## reaction Ru(cod)(CO)3* → Ru(CO)3* + cod* on Ru(0001), cod: 1,5-cyclooctadiene
r2SCAN+rVV10//rev-vdW-DF2 results
remark: the same calculation in rev-vdW-DF2 missed its lab check
Ea,app (from the gas-phase reactant): -2.57 eV

## splitting of Mo(C6H6)2* into Mo(C6H6)* and C6H6* on the (110) face of molybdenum with preadsorbed hydrogen at 4.6 × 10¹⁴ cm⁻², 1.75 nm² cell
RPBE//rev-vdW-DF2 results
remark: a lower path, on which other bonds change too, may exist; the path may rise further; any barrier to entering the layer is left out; only an estimate, as no saddle converged
Ea,app (from the gas-phase reactant): 0.81 eV